First-principles data

According to HSE06 on r²SCAN geometries, interstitial silicon atom at a 90° Shockley partial dislocation in cubic Si (Fd3̄m, No. 227) (Burgers vector 1/6⟨112⟩, line along ⟨110⟩, glide plane (111), core structure: glide set, with the double-period reconstruction, one defect per 15.4 Å of line) (remark: the same calculation in r2SCAN missed its lab check) has a binding energy to the dislocation (positive = attractive) at a Fermi level 0.09 eV above the VBM of 1.47 eV and a binding energy to the dislocation (positive = attractive) at a Fermi level 0.97 eV above the VBM of 2.47 eV.
At the B3LYP-D4/C-PCM level, TS2 (Si(OSiH₃)₂(OH)-OSiH₃ + HF, Si–O cleavage, SiO₂ cluster model, aq.) (3 further explicit waters, etchant at 1 mol/L, associative path; at this point: H transfer) shows a Si–O(leaving group) distance of 1.845 Å and an abs(ν_imag) of 459 cm^-1.
At the r²SCAN on HSE06 geometries level, the La_Hf–V_O pair in m-HfO₂ (charge -2, spin 1/2, on the O site with 3 Hf at a mean 2.08 Å, about C1 symmetry, nucleus: O with 4 Hf at 2.15 to 2.31 Å, 3.96 Å from the atom with the most spin) (remark: in a test radical the isotropic part was over 25% off the all-electron value) shows an a_iso(¹⁷O) of -8.50 MHz and an anisotropic ¹⁷O hyperfine coupling constant b (A∥ = a + 2b) of -1.85 MHz.
At the LAK + Boltzmann transport level, fcc Al(111) roughened by a two-layer-high mound of about one monolayer of its own atoms (111 Å² surface cell) (remark: the same calculation in r2SCAN missed its lab check) shows a fraction of drift momentum lost in surface scattering, 1 - p (0 if specular) of 1.004 and a resistivity increase due to surface scattering times film thickness, per surface, for thick films of 9.71 μΩ cm nm.
According to HSE06 on r²SCAN+rVV10 geometries, zirconium-doped HfO₂ in the polar Pca2_1 phase, Zr on 75% of cation sites (stress-free, one quasi-random Zr24Hf8O64 cell, lowest unconstrained path found for polarization reversal in 32 formula units) (remark: not checked against measurements; its saddle is one of uniform reversal) has a ferroelectric switching barrier of 49.5 meV per formula unit.
According to CCSD(T) with measured sublimation enthalpies, the reaction Ir(EtCp)(cod)(g) + 9/2 H2(g) → Ir(s) + 15/2 C2H4(g) (cod: 1,5-cyclooctadiene) has a 298 K reaction enthalpy of 2.61 eV.
According to LDA, La-substituted wurtzite Al₀.₇₅Sc₀.₂₅N (16.7% cation-site substitution) ((0001) film at 0% biaxial strain, one quasi-random Al28Sc12La8N48 cell, uniform polarization reversal through the layered hexagonal structure) (remark: the same calculation in r2SCAN+rVV10 missed its lab check; real films switch at far lower fields) has an Ec,int from the path's maximum slope, forward direction of 23.1 MV/cm and a backward-switching intrinsic Ec, from the steepest gradient of the energy–polarization path of 27.1 MV/cm.
According to r²SCAN+rVV10, anatase TiO2 with 2 La for Ti and 1 O vacancy in 8 formula units (lowest arrangement found, stress-free, space group P1) (remark: not checked against measurements; the anatase cell is probably only metastable; the anatase cell is partly reconstructed) has an O character of the VBM of 0.93, a Ti character of the VBM of 0.06 and a relative contribution of Ti orbitals to the CB edge of 0.97.
At the rev-vdW-DF2 level, solid Hf(C17H33N2Si2)(Me) (C17H33N2Si2 has SMILES CC(C)(C)[N-][Si](C)(C)c1cc[c-]([Si](C)(C)[N-]C(C)(C)C)c1) (molecular crystal, space group P21/c, 4 formula units per primitive cell, hypothetical packing copied from the Zr analogue) shows an average Hf–N bond length of 2.098 Å, an average Hf–C bond length of 2.418 Å, a closest intermolecular C···C contact of 3.08 Å, a shortest intermolecular carbon–hydrogen contact distance of 2.72 Å and a closest intermolecular H···H contact of 2.22 Å.
According to r²SCAN+rVV10, the reaction O-H* + Ru(EtCp)2 → O-Ru(EtCp)* + EtCpH (Ru(EtCp)2 = bis(ethylcyclopentadienyl)ruthenium) at a full inhibitor layer of butanethiol (bound by BuSH + OH* → C4H9S* + H2O; 2.7 per nm²) on amorphous TiO₂ with 4.1 OH per 100 Å² of surface (1.46 nm² cell) (remark: not checked against measurements; one patch of a glass that a learned potential made) has an adsorbed-product state energy with respect to the isolated reactants of 0.72 eV.
At the rev-vdW-DF2 level, the ClF₃ adsorption complex on clean Mo(110) (coverage 0.89 per nm², reacted: split into Cl (on Mo) and 3 × F (on Mo), 3 Cl-F bonds opened) shows a shortest bond from adsorbate Cl to surface Mo of 2.49 Å.
At the r2SCAN level, substitutional S on the C site at the Si core of the basal 30° Shockley partial dislocation in hexagonal SiC (P6₃mc, No. 186) (4H polytype, Burgers vector 1/3⟨1-100⟩, line along ⟨11-20⟩, glide plane (0001), core structure: glide set, with its core atoms paired along the line, one defect per 12.3 Å of line) (remark: not checked against measurements) shows a +2/+1 charge-state transition energy at the dislocation core, referenced to the bulk valence band edge of 1.96 eV, a +1/0 charge-state transition energy at the dislocation core, referenced to the bulk valence band edge of 2.33 eV, an ε(+2/+1) − E_VBM in the bulk of 2.11 eV and an ε(+1/0) − E_VBM in the bulk of 2.38 eV.
According to PBEsol, a perovskite cell of 8 SrZrO₃ units with 2 of its strontium atoms replaced by calcium (one quasi-random cell, stress-free, space group P21/m, pseudocubic axes a ≤ b ≤ c, single domain at 0 K and fixed strain) (remark: the same calculation in r2SCAN+rVV10 missed its lab check) has an average static dielectric constant of 38.1, an a-axis static dielectric constant of 43.3, a b-axis static k value of 38.8 and a c-axis static dielectric constant of 32.2.
According to r²SCAN+rVV10, aluminum-doped HfO₂ in the polar Pca2_1 phase, Al on 6.25% of cation sites with compensating V_O on 1.56% of O sites ((001) film at +1% biaxial strain, one quasi-random Hf30Al2O63 cell, lowest unconstrained path found for polarization reversal in 32 formula units) (remark: not checked against measurements) has a ferroelectric switching barrier of 40.7 meV per formula unit.
At the optB86b-vdW on r²SCAN geometries level, vacancy-mediated Cu diffusion in tetragonal IrO₂ (P4₂/mnm, No. 136) (on Ir's site, paired with a vacancy of Ir) (remark: not checked against measurements; a structure wasn't relaxed in its final electronic state; activation energies built on it missed their lab check) shows a migration barrier Em (∥ [001]) of 4.38 eV, an upper bound on the barrier to 3D long-range migration, Em of 4.46 eV and an energy of the highest solute–vacancy exchange transition state above the lowest-energy solute–vacancy pair of 1.92 eV.
At the RPBE//r²SCAN+rVV10 level, the reaction O-H* + Hf(NMe2)4 → O-Hf(NMe2)3* + HNMe2 (first ligand exchange) on Ge(100)-(2×1):OH,H with one OH and one H per dimer and the OH groups aligned along one side of the row (1.28 nm² cell) (remark: r2SCAN+rVV10 missed its lab check on barriers; no saddle was found; the barrier from the intact adsorbed state is unknown) shows an energetic span δE, max(Ej − Ei) with state j after state i, desorption included of 0.08 eV.
According to r2SCAN, interstitial C at the coincidence interface of tetragonal MoSi2(110) with TiN(001) (one solute atom per 1.06 nm², matched at 6:12 surface cells, rotated by 1.7°, TiN strained by 2.7% and -3.8%) (remark: this method missed its lab check; an idealized interface, with no sites tried inside the TiN) has an effect of solute on work of separation, per solute atom, Rice-Wang (positive = cohesion-enhancing, negative = embrittling), TiN-side fracture surface carrying the solute of 1.44 eV and an areal change in work of separation caused by the solute (negative if embrittling), solute on the TiN fracture surface of 0.22 J/m2.
At the LAK on r²SCAN geometries level, an In atom (neighbours O at 2.14, 2.17, 2.19, 2.19 and 2.20 Å; nearest metal Zn at 3.10 Å; 1.94 Å from the defect) at an O vacancy (charge +1; the missing O was bonded to 1 In, 2 Ga and 1 Zn; nearest metals Ga at 1.8 Å, In at 1.9 Å, Ga at 2.5 Å, Zn at 2.6 Å and Ga at 3.8 Å) in amorphous 1:2:1 indium-gallium-zinc oxide (remark: a learned potential made the glass; this form is never the stable one in HSE06) shows a s-like net spin within the atom's PAW radius of 0.032 electrons, a p-projected spin density integrated over the atomic PAW sphere of 0.033 electrons and a d-orbital spin population in the atom's PAW sphere of 0.012 electrons.
According to LAK on r²SCAN geometries, an O atom (bonded to 4 In at 2.14 to 2.55 Å) in amorphous 2:1:1 indium-gallium-zinc oxide (defect-free, quenched sample 4) (remark: such values missed their lab check; a learned potential made the glass) has a ¹⁷O NMR quadrupolar coupling parameter C_Q of 2.54 MHz.
According to HSE06-D3(BJ)//r²SCAN+rVV10, the reaction Al(py)* + 3 F* → Al vacancy + AlF3(py)(g) (py = pyridine) at a top Al atom (originally bonded to 5 F) on α-AlF₃ (112̄0) surface (1.39 nm² cell) (remark: not checked against measurements) has an etch product desorption energy of 3.97 eV.
At the RPBE//r²SCAN+rVV10 level, the reaction OH(surface) + HF(g) → F(surface) + H2O(g) on hydroxylated rutile SnO2(110), with 4.7 terminal OH and 4.7 bridging OH per nm², after replacing 4.7 OH per nm² by F (1.29 nm² cell) (remark: not checked against measurements; sensitive to the slab's thickness) shows a ΔEr averaged over coverage from 0 to this value of -0.31 eV and a mean differential reaction energy over the coverage step from 2.3 per nm² to this coverage of -0.30 eV.
At the DD-PBE0 + transition-state theory with r²SCAN prefactors level, oxygen vacancy in 3:1:1 amorphous In-Ga-Zn oxide (In:Ga:Zn cation ratio) (remark: a learned potential made the glass; not checked against measurements) shows a standard deviation over samples of the activation energy of the defect's diffusivity at charge +2, 100 to 400 °C of 0.36 eV.
According to PBEsol + Boltzmann transport with a constant mean free path, hexagonal Ta₂V₃Si (P6₃/mmc, No. 194) (r2SCAN structure) (remark: the same calculation in r2SCAN missed its lab check) has an apparent carrier density 1/(e·abs(⟨RH⟩)) at 295 K of 5.71 ×10²² cm⁻³ and a Hall mobility μH at 295 K per nanometer of mean free path of 0.927 cm² V⁻¹ s⁻¹.
According to r²SCAN+rVV10, Y-substituted wurtzite AlN (33.3% cation-site substitution) ((0001) film at +2% biaxial strain, one quasi-random Al32Y16N48 cell) (remark: not checked against measurements) has a clamped static relative permittivity perpendicular to the c axis of 10.77 and a static k value along c at fixed strain of 14.72.
At the r2SCAN level, an O atom (bonded to 4 Zn at 1.90 to 2.05 Å) in amorphous ternary oxide containing indium and zinc in a mole ratio of 1 to 3 (defect-free, quenched sample 4) (remark: such values missed their lab check; a learned potential made the glass) shows a ¹⁷O NMR quadrupolar coupling parameter C_Q of 1.67 MHz and a quadrupolar asymmetry of 0.14.
At the binary-encounter-Bethe (BEB) theory on Hartree-Fock orbitals with an ωB97M-V threshold level, gaseous Fe(CO)4(OH2) (name: aquatetracarbonyliron) (remark: not checked against measurements; its ionization threshold is unsure; Hartree-Fock's electronic state may differ from DFT's) shows an electron-impact TICS at 50 eV of 12.8 Å², an electron-impact TICS at 70 eV of 14.7 Å², an electron-impact TICS at 100 eV of 15.5 Å², an electron-impact TICS at 200 eV of 13.8 Å², an electron-impact TICS at 500 eV of 8.96 Å² and an electron-impact TICS at 1000 eV of 5.67 Å².
According to HSE06 on r²SCAN geometries, an O atom (bonded to 2 In and 1 Ga at 1.95 to 2.16 Å) in a-InGaZnO₄ (low density, 5.24 g/cc) (defect-free, quenched sample 7) (remark: such values missed their lab check; a learned potential made the glass) has a ¹⁷O NMR quadrupolar coupling parameter C_Q of 5.23 MHz.
At the HSE06 level, a Si dangling bond (backed by three Si, a centre of the Pb family) near the interface of Si4O5N2 on Si(001) (0.9 Å into the Si from interface 1, total charge 0, reaction: Si-H + H′2 → Si-H′ + HH′) (remark: one path at one site in one model; this method missed its lab check) shows a forward energy barrier of 2.02 eV, an activation energy for the reverse reaction, Ea,r of 1.93 eV and an energy of the final state relative to the initial state of 0.09 eV.
According to r²SCAN+rVV10, AlMe3 adsorbed on AlN(0001), with three F for every four top Al atoms (coverage 1.00 per nm², intact) (remark: not checked against measurements; the slab has an unscreened polarization field; counts from the monomer, though the vapour can be largely dimers; a bond of the surface opens) has an adsorbate binding energy Eb (more negative = stronger binding) of -3.49 eV.
According to PBEsol, the Σ3 (110) twist grain boundary in rock-salt ZrN (remark: not checked against measurements) has a work of separation, W_sep of 3.02 J/m2.
According to RPBE on r²SCAN+rVV10 geometries, single Ga atom on a pristine 2D InSe sheet, one monolayer thick and freestanding (remark: not checked against measurements; may not be converged) has a penetration barrier through the sheet from the landing site of 1.48 eV.
At the CCSD(T)//ωB97X-D3(BJ) level, the reaction PbOCl₂(g) → PbOCl(g) + Cl(g) (remark: not checked against measurements) shows a bond dissociation energy (BDE) at 0 K of 1.75 eV.